First-principles data

We ran one-shot HSE06 on r2SCAN+rVV10 orbitals and geometries on an m-Hf0.5Zr0.5O2 (-111) slab in vacuum (P21/c, 5 cation layers) (Hf and Zr in alternate planes, with 2 × (O replaced by NH) on each face per 44 Å² cell) (remark: this method missed its lab check; sensitive to the arrangement of H; the k-mesh can miss a band edge) and found that its ionisation energy (from the bulk band edge, mean of both faces) is 6.82 eV.
When the complex formed by Si-site P and Si-site B (P_Si–B_Si) in β-N4Si3 (space group P63/m, No. 176) (charge +1, spin 1/2, about C1 symmetry, nucleus: N with 3 Si at 1.74 to 1.75 Å, 2.77 Å from the atom with the most spin) is calculated with DD-PBE0 on HSE06 geometries, the isotropic ¹⁴N hyperfine coupling a is 7.80 MHz, the axial ¹⁴N hyperfine coupling b (A∥ = a + 2b) is 5.79 MHz, the quadrupole coupling eQVzz/h of ¹⁴N is -1.40 MHz and the net spin on the atom (in its Voronoi cell) is 0.101 electrons.
We ran r2SCAN+rVV10 on polar orthorhombic (Pca21) ZrO2 with Gd on 6.25% of the cation sites and compensating vacancies on 1.56% of the O sites ((001) film at -3% biaxial strain, one quasi-random Zr30Gd2O63 cell, lowest unconstrained path found for polarization reversal in 32 formula units) (remark: 4f levels left out) and found that its volume per cation site (at the transition state) is 33.01 Å³ and its calculated band gap (at the transition state) is 4.2 eV.
We ran HSE06 on r2SCAN+rVV10 geometries on polar orthorhombic (Pca21) ZrO2 with Sr on 3.12% of the cation sites and compensating vacancies on 1.56% of the O sites ((001) film at 0% biaxial strain, one quasi-random Zr31SrO63 cell, uniform polarization reversal through the tetragonal structure) and found that its calculated band gap (at the transition state) is 5.3 eV.
We ran HSE06 on Si-site Se (Se_Si) in zinc blende Si0.5Ge0.5 (an ordered alloy, in its lowest form at each charge) (remark: not checked against measurements) and found that its transition level above the valence band top at a hydrostatic volume change of -1.5% (+2/+1) is 0.396 eV, its transition level above the valence band top at a hydrostatic volume change of +1.5% (+2/+1) is 0.399 eV, its transition level above the valence band top at -2% biaxial strain in the (001) plane (+2/+1) is 0.284 eV, its transition level above the valence band top at +2% biaxial strain in the (001) plane (+2/+1) is 0.217 eV, its transition level above the valence band top at -1% strain under uniaxial stress along [110] (+2/+1) is 0.323 eV and its transition level above the valence band top at +1% strain under uniaxial stress along [110] (+2/+1) is 0.353 eV.
When BH3 adsorbed on hydroxylated α-Al2O3(0001), with 15.3 bridging OH per nm² (coverage 0.73 per nm², intact) is calculated with RPBE-D3//r2SCAN+rVV10 (remark: not checked against measurements), the adsorption energy (against half a free B2H6 molecule) is -0.56 eV.
We ran HSE06 on r2SCAN geometries on a Zn atom (bonded to 4 O and 1 H; to 4 O without the defect; 1.93 Å from the defect) at interstitial H (charge -1; as H on metal; nearest metals Ga at 1.6 Å, Zn at 1.9 Å, Zn at 2.3 Å, In at 3.0 Å and Zn at 3.2 Å) in a-InGaZnO (In:Ga:Zn = 1:1:2) (remark: such values missed their lab check; a learned potential made the glass; usually not the lowest form at this charge; includes a lasting rearrangement of the glass) and found that its quadrupole coupling C_Q of ⁶⁷Zn is -7.5 MHz.
We ran ωB97M-V//r2SCAN+rVV10 on the reaction O-H* + SiMe3Cl + H2O → O-SiMe3* + HCl + H2O (first ligand exchange) on low-cristobalite SiO2(101) with 4.9 single silanol groups per square nanometre (1.63 nm² cell) (remark: not checked against measurements) and found that its co-adsorption energy of both molecules before reaction (negative if bound) is -1.26 eV, its reaction energy (from the separated reactants to the separated products) is -0.28 eV, its reaction energy (from the separated reactants to the separated products, at the best site found) is -0.36 eV, its reaction energy (from the separated reactants to the adsorbed products, before desorption) is -1.08 eV and its desorption energy of both gaseous products is 0.80 eV.
When a Si vacancy (V_Si) in LuSi (space group Cmcm, No. 63) is calculated with RPBE (remark: the same calculation in r2SCAN missed its lab check on diffusion in compounds), the effective formation energy (stoichiometric crystal at 300 °C) is 1.85 eV.
We ran RPBE//rev-vdW-DF2 on decomposition of adsorbed CCHC to adsorbed CHC and adsorbed atomic carbon on the Ru(10-15) surface and found that its activation barrier from the adsorbed reactant is 0.87 eV.
We ran HSE06 on interstitial Pd (Pd_i) in baddeleyite-type HfO2 (remark: a lower state may be missing; less sure for a partly filled d or f shell; the host's gap may be too narrow; this method missed its lab check) and found that its transition level above valence band (0/-2) is 5.00 eV and its transition level below conduction band (0/-2) is 0.68 eV.
We ran CCSD(T)//ωB97X-D3(BJ) on the gas-phase dissociative electron attachment e⁻ + GeH3(OiPr) → GeH3 + OiPr⁻ (remark: not checked against measurements) and found that its thermochemical threshold energy at 0 K is 2.02 eV.
We ran a collision-limit estimate on ωB97M(2)//PBE0-D3(BJ) on the gas-phase reaction OsO4 → OsO3 + O (remark: not checked against measurements) and found that its log10 of an upper bound on the high-pressure rate constant in s⁻¹ (200 °C) is -29.9, its log10 of an upper bound on the high-pressure rate constant in s⁻¹ (300 °C) is -21.5 and its log10 of an upper bound on the high-pressure rate constant in s⁻¹ (400 °C) is -15.7.
We ran HSE06 ΔSCF on r2SCAN geometries on a Si vacancy (V_Si) in zircon-type HfO4Si (charge -4, atom: O with 2 Hf at 1.93 to 1.97 Å, 1.7 Å from the defect) (remark: such values missed their lab check) and found that its core-level O 1s binding-energy shift (relative to the perfect crystal) is -3.31 eV.
When the bcc Mo(001) / bcc W(001) junction (listed from the bottom up, strained by up to 0.3%, close-packed rows parallel) is calculated with PBEsol with spin–orbit coupling + Landauer transport (remark: the same calculation in r2SCAN missed its lab check; an idealized interface), the specific resistance is 0.335 fΩ m², the mean electron reflection probability (incident from the lower Mo) is 40.5 %, the mean electron reflection probability (incident from the upper W) is 9.28 % and the Landauer conductance per area is 0.7428 ×10¹⁵ S/m².
When a free-standing (001) slab of polar orthorhombic (Pca21) ZrO2 with 6 cation layers (polar axis c, in-plane lattice relaxed, with areas as cut, with 1 × (OH⁻ added on the positive face and H⁺ added on the negative face) per 27 Å² cell) is calculated with r2SCAN+rVV10 (remark: the same calculation in HSE06 missed its lab check; sensitive to the arrangement of H; the k-mesh can miss a band edge), the ionisation energy (from the bulk band edge, polarization's positive face) is 6.72 eV and the ionisation energy (from the bulk band edge, polarization's negative face) is 6.70 eV.
We ran rev-vdW-DF2//r2SCAN+rVV10 on the reaction F(g) → F(surface) on TiN(111), with a full layer of O in the places of the next N, after adsorbing 19.4 F per nm² (0.93 nm² cell) (remark: not checked against measurements; a rebuilt layer, which a real surface needn't reach) and found that its mean reaction energy (from zero up to this coverage) is -4.48 eV.
We ran LAK ΔSCF on r2SCAN geometries on an O atom (bonded to 1 Hf at 2.10 Å and 2 Zr at 2.12 to 2.17 Å; 3.9 Å into the orthorhombic Hf0.5Zr0.5O2 from the electrode's outer plane that the polarization points away from) in a stack of o-phase Hf0.5Zr0.5O2 with W(001) top and bottom electrodes (remark: atoms' shifts narrowly missed their lab check; one small model of the interface; the shift's zero is unsure by a few tenths of an eV) and found that its core-level O 1s binding-energy shift (relative to the mean line 3 to 5.5 Å from the metal in the orthorhombic Hf0.5Zr0.5O2) is -0.52 eV.
When an In atom (bonded to 5 O at 2.03 to 2.36 Å) in a-InGaZnO (In:Ga:Zn = 3:2:1) (defect-free, quenched sample 1) is calculated with r²SCAN (remark: such values missed their lab check, which had only other elements; a learned potential made the glass), the quadrupole coupling C_Q of ¹¹⁵In is -384 MHz and the field-gradient asymmetry η is 0.17.
We ran r²SCAN on the fcc Cu(001) / Si-terminated fluorite CoSi2(001) junction (listed from the bottom up, matched at 9:4 surface cells, strained by up to 0.5%, close-packed rows parallel) (remark: this method missed its lab check; an idealized interface; a lower structure may exist) and found that its work of adhesion (between the lower Cu and the upper CoSi2) is 2.46 J/m².
We ran ωB97M-V//ωB97X-D3(BJ) on the gas-phase dissociation BMe2(OSiH3)⁺ → BMe(OSiH3)⁺ + CH3 (remark: not checked against measurements) and found that its dissociation energy at 0 K is 0.37 eV.
When an O atom (bonded to 1 In and 2 Ga; to 1 In and 3 Ga without the defect; 2.18 Å from the defect) at an O vacancy holding two H (charge 0; as two H on metals; the missing O was bonded to 2 In and 1 Ga; nearest metals In at 1.8 Å, Ga at 2.1 Å, In at 2.4 Å, Ga at 3.1 Å and Zn at 3.4 Å) in a-InGaZnO (In:Ga:Zn = 3:1:2) is calculated with HSE06 on r2SCAN geometries (remark: such values missed their lab check; a learned potential made the glass; includes a lasting rearrangement of the glass), the quadrupole coupling C_Q of ¹⁷O is 2.88 MHz.
We ran PBE0-D3(BJ)//ωB97X-D3(BJ) on gaseous Mo(NtBu)Cl2 (name: (tert-butylimido)dichloromolybdenum) (remark: not checked against measurements; a ground state's spin is unsure) and found that its adiabatic electron affinity is 1.36 eV and its anion vertical detachment energy is 1.40 eV.
We ran LDA on a 4-layer stack of InSe in AbbA BccB CaaC AbbA stacking (sites lettered from the bottom, anions in capitals, doped by two symmetric gates, carriers at 300 K, atoms held fixed) (remark: not checked against measurements) and found that its share of the carriers on layer 1 from the bottom with 3×10¹³ holes per cm² is 0.18, its share of the carriers on layer 2 from the bottom with 3×10¹³ holes per cm² is 0.31, its share of the carriers on layer 3 from the bottom with 3×10¹³ holes per cm² is 0.32, its share of the carriers on layer 4 from the bottom with 3×10¹³ holes per cm² is 0.19, its share of the carriers on layer 1 from the bottom with 1×10¹³ holes per cm² is 0.16 and its share of the carriers on layer 2 from the bottom with 1×10¹³ holes per cm² is 0.33.